First-principles data

| Crystal | Symmetry | Theory | μ0M [T] | Spin polarization at EF [%] |
|---|---|---|---|---|
| monoclinic Hf7P4 | C2/m | r2SCAN meta-GGA | 0.027 | 11 |